Computed values

Within hybrid DFT (HSE06), Sr2SiO4 in Fddd is found to have a calculated band gap E$_g$ of 5.66 eV.